[LDA (VWN)] Ta-Ru-Co compound TaRuCo₂ in I4/mmm, tetragonal, +1.6% biaxial strain in the (001) plane, other dimensions held: density of states within about 0.2 eV of the Fermi level = 0.943 states/eV per atom, mean Fermi velocity = 2.711 10⁵ m/s
[TASK] YMn₂O₆ (yttrium manganese oxide) in P3̄1m, trigonal: density of states within about 0.2 eV of the Fermi level = 0.518 states/eV per atom, spin polarisation near the Fermi level = 100 %, largest spin moment on one atom = 2.894 μB
[DFT (r2SCAN)] famatinite Cu₃SbS₄, -0.5% uniaxial strain along [001]: density of states within about 0.2 eV of the Fermi level = 0.141 states/eV per atom, energy relative to the unstrained cell = 0.087 meV/atom, uniaxial stress, positive in tension = -0.257 GPa
[DFT (r2SCAN)] Zr-W compound Zr₈W in I4/mmm, tetragonal, +1% biaxial strain in the (001) plane: density of states within about 0.2 eV of the Fermi level = 1.497 states/eV per atom, energy relative to the unstrained cell = 1.279 meV/atom, mean in-plane stress, positive in tension = 1.056 GPa